DFT results

[PET-OMAD-S+D3(BJ) (machine-learned potential)] CdMgS4Zn2 [Pm]: bulk modulus B = 70 GPa